Simulation summary

formula, case, method, remark, typical nearest-neighbour N–N separation [angstrom], typical N–Mo distance (closest Mo to each N) [angstrom], typical N–Ru distance (closest Ru to each N) [angstrom], typical nearest-neighbour Mo–Mo separation [angstrom], typical Mo–Ru distance (closest Ru to each Mo) [angstrom], typical nearest-neighbour Ru–Ru separation [angstrom]
amorphous Ru72Mo18N10, melt-quenched, GGA-PBEsol, a learned potential made the glass, 2.86, 2.06, 1.98, 2.90, 2.54, 2.53